Crystal & Space group & Case & Method & Remark & Result \\
\hline
Li2CdPbO4 & No. 121 & - & DFT (PBEsol) & - & elastic constant C33 41.90 GPa; elastic constant C44 31.54 GPa; Poisson's ratio (Hill average) 0.334; longitudinal speed of sound in a polycrystal 3.602 km/s; transverse speed of sound in a polycrystal 1.798 km/s; elastic Debye temperature 257.9 K \\
In3BiPt & No. 8 & - & DFT (r2SCAN) & - & volume 26.6 Å³ per atom \\
CsHg2GaSe4 & No. 23 & - & DFT-LDA & doubtful: it includes the strain energy of another functional's geometry & formation energy -0.53 eV per atom \\
Ba2IrO4 & No. 139 & +0.5% biaxial strain in the (110) plane & SG4 & - & volume 15.1 Å³ per atom \\